## Ta2Co (I4/mcm)
DFT (PBEsol) results
calculated band gap: 0.00 eV
measured: band gap = 0 eV (C16, a metal, no gap)

## sodium chloride (NaCl)
WC results
calculated band gap: 5.07 eV
measured: band gap = 8.5 eV (NaCl type)

## cubic ZnS, at 3 GPa
GW (G0W0@PBE) results
calculated band gap: 3.54 eV
measured: ZnS (cubic, F-43m) at ambient pressure: band gap = 3.68 eV (298 K)

## Na3LiH4 (Pm-3m)
PBE0@PBE results
calculated band gap: 5.24 eV

## calcium aluminum selenide (CaAl2Se4) (I-4)
rSCAN results
calculated band gap: 3.54 eV

## TaTiCo6 (P-6m2)
DFT (PBE) results
calculated band gap: 0.00 eV

## intermetallic NaHg2 (Fd-3m), at the lattice parameters of NaAg2
DFT (PBEsol) results
calculated band gap: 0.00 eV
measured: unstrained NaHg2 (hexagonal, P6/mmm): band gap = 0 eV (a metal, no gap)

## Pd2BC2 (I4/mmm)
DFT-LDA results
calculated band gap: 0.00 eV

## L10 PdAg (P4/mmm)
DFT (PBEsol) results
calculated band gap: 0.00 eV

## zinc-blende BP (F-43m), shear strain of +2.25% between the [110] and [001] directions
DFT (PBEsol) results
calculated band gap: 0.98 eV
measured: unstrained BP (F-43m): band gap = 2.0 eV (298 K)

## LuAl2 (Fd-3m), on the lattice of YAl2
DFT (PBEsol) results
calculated band gap: 0.00 eV
measured: unstrained LuAl2 (C15 (Cu2Mg type), Fd-3m): band gap = 0 eV (a metal, no gap)

## β-CsCl
DFT-LDA results
calculated band gap: 4.74 eV
measured: CsCl (Pm-3m): band gap = 8.2 eV